Sn3(AsO4)F3 (R3) by r2SCAN => field gradient Vzz (F) 11.0 ×10²¹ V/m², field gradient's asymmetry (F) 0.19